Simulation summary

PBEsol predicts that orthorhombic MgCd<sub>4</sub>S<sub>5</sub> (Imm2, no. 44) has a mean clamped-ion dielectric constant of 5.781 and a directionally averaged long-wavelength refractive index of 2.404.